1. Sn3Si2CGe4 (Imm2, no. 44): PBEsol formation energy from the elements 0.18 eV per atom